Computed values

1. gaseous ClO, name: chlorine monoxide: CCSD(T)//ωB97X-D3(BJ) adiabatic ionization energy 10.80 eV, adiabatic electron affinity 2.26 eV
2. gaseous NiCl, name: nickel monochloride: CCSD(T)//ωB97X-D3(BJ) (remark: not checked against measurements) adiabatic ionization energy 9.17 eV
3. gaseous NiBr, name: nickel monobromide: CCSD(T)//ωB97X-D3(BJ) (remark: not checked against measurements; a ground state's spin is unsure) adiabatic ionization energy 9.07 eV, adiabatic electron affinity 1.34 eV
4. gaseous CrO2Br, name: bromodioxochromium: CCSD(T)//ωB97X-D3(BJ) (remark: not checked against measurements; a large triples correction; spin-contaminated; a ground state's spin is unsure) adiabatic ionization energy 9.86 eV
5. gaseous AlBr2, name: aluminium dibromide: B2GP-PLYP-D3(BJ)//ωB97X-D3(BJ) adiabatic ionization energy 7.53 eV
6. gaseous BH2(tBu), name: (tert-butyl)borane: CCSD(T)//ωB97X-D3(BJ) (remark: not checked against measurements) adiabatic ionization potential with rearrangement of the cation 9.24 eV
7. gaseous CHF2CFCHF2: ωB97M-V//ωB97X-D3(BJ) (remark: not checked against measurements) adiabatic ionization energy 9.30 eV
8. gaseous GaHMe2, name: hydridodimethylgallium: PBE0-D3(BJ)//ωB97X-D3(BJ) (remark: not checked against measurements) adiabatic ionization energy 8.81 eV
9. gaseous CHBr3, name: tribromomethane: B2GP-PLYP-D3(BJ)//ωB97X-D3(BJ) (remark: not checked against measurements) adiabatic ionization potential with rearrangement of the cation 10.07 eV, adiabatic electron affinity 1.08 eV, vertical photodetachment energy of the anion 2.92 eV
10. gaseous WO(OH)(OtBu), name: (tert-butoxo)(hydroxo)oxotungsten: ωB97M-V//ωB97X-D3(BJ) (remark: not checked against measurements) adiabatic ionization energy 7.37 eV
11. gaseous Zn(CH2tBu)Cl, name: chloro(neopentyl)zinc: ωB97M-V//ωB97X-D3(BJ) (remark: not checked against measurements) adiabatic ionization energy 9.26 eV, adiabatic electron affinity 0.25 eV, vertical photodetachment energy of the anion 1.25 eV
12. gaseous RuF6, name: ruthenium hexafluoride: r2SCAN-D4//ωB97X-D3(BJ) (remark: not checked against measurements; a ground state's spin is unsure; the ion may have a lower form) adiabatic ionization energy 13.89 eV
13. gaseous TiCl2(OPh), name: dichloro(phenoxo)titanium: ωB97M-V//ωB97X-D3(BJ) (remark: not checked against measurements; a ground state's spin is unsure) adiabatic ionization energy 8.29 eV
14. gaseous PhCN, name: benzonitrile: r2SCAN-D4//ωB97X-D3(BJ) adiabatic ionization energy 9.37 eV
15. gaseous RhI, name: rhodium monoiodide: CCSD(T)//ωB97X-D3(BJ) (remark: not checked against measurements; includes a large, rough spin-orbit shift; a ground state's spin is unsure) adiabatic ionization energy 8.26 eV
16. gaseous C3F5O (SMILES FC(F)(F)[C]1OC1(F)F): ωB97M-V//ωB97X-D3(BJ) (remark: not checked against measurements) adiabatic ionization potential with rearrangement of the cation 8.31 eV
17. gaseous GeI2, name: diiodogermylene: PBE0-D3(BJ)//ωB97X-D3(BJ) (remark: not checked against measurements) adiabatic ionization energy 8.86 eV, adiabatic electron affinity 1.90 eV
18. gaseous MoBr5, name: molybdenum pentabromide: CCSD(T)//ωB97X-D3(BJ) (remark: not checked against measurements; a ground state's spin is unsure) adiabatic ionization energy 8.75 eV
19. gaseous HfF3(PMe3), name: trifluoro(trimethylphosphine)hafnium: ωB97M-V//ωB97X-D3(BJ) (remark: not checked against measurements) adiabatic ionization energy 5.27 eV
20. gaseous CHFI, name: fluoroiodomethyl radical: ωB97M-V//ωB97X-D3(BJ) adiabatic ionization energy 8.07 eV
21. gaseous Ni(CO)4, name: tetracarbonylnickel: PBE0-D3(BJ)//ωB97X-D3(BJ) (remark: the double hybrid and the other functionals disagree) adiabatic ionization energy 8.07 eV
22. gaseous AlH(nBu), name: butylhydridoaluminium: B2GP-PLYP-D3(BJ)//ωB97X-D3(BJ) adiabatic ionization energy 5.93 eV
23. gaseous MnI3, name: manganese triiodide: CCSD(T)//ωB97X-D3(BJ) (remark: not checked against measurements) adiabatic ionization potential with rearrangement of the cation 8.42 eV, adiabatic electron affinity 4.62 eV
24. gaseous Hf(SiCl3)Cl2, name: dichloro(trichlorosilyl)hafnium: ωB97M-V//ωB97X-D3(BJ) (remark: not checked against measurements) adiabatic ionization potential with rearrangement of the cation 6.04 eV
25. gaseous Ti(NEt2), name: (diethylamido)titanium: r2SCAN-D4//ωB97X-D3(BJ) (remark: not checked against measurements; a ground state's spin is unsure) adiabatic ionization potential with rearrangement of the cation 5.60 eV, electron affinity at the fixed neutral geometry 0.32 eV, adiabatic electron affinity 0.41 eV
26. gaseous FeCl2(CO)2, name: dicarbonyldichloroiron: r2SCAN-D4//ωB97X-D3(BJ) (remark: not checked against measurements; a ground state's spin is unsure) adiabatic ionization energy 8.80 eV
27. gaseous Pt(CO), name: carbonylplatinum: B2GP-PLYP-D3(BJ)//ωB97X-D3(BJ) (remark: this method's mean absolute error is over its lab check's limit) adiabatic ionization energy 9.35 eV
28. gaseous CFICF: ωB97M-V//ωB97X-D3(BJ) (remark: not checked against measurements) adiabatic ionization potential with rearrangement of the cation 8.92 eV
29. gaseous (COF)2, name: oxalyl fluoride: r2SCAN-D4//ωB97X-D3(BJ) adiabatic ionization energy 11.58 eV
30. gaseous W(CO)2(PH3), name: dicarbonyl(phosphine)tungsten: ωB97M-V//ωB97X-D3(BJ) (remark: not checked against measurements; a ground state's spin is unsure) adiabatic ionization energy 6.86 eV
31. gaseous Ga(NHMe), name: (methylamido)gallium: CCSD(T)//ωB97X-D3(BJ) (remark: not checked against measurements) adiabatic ionization energy 7.95 eV
32. gaseous NF2Br, name: bromodifluoroamine: ωB97M-V//ωB97X-D3(BJ) (remark: not checked against measurements) adiabatic ionization energy 10.79 eV, electron affinity at the fixed neutral geometry 0.51 eV, adiabatic electron affinity (optimised anion fragmented but still loosely held together) 2.46 eV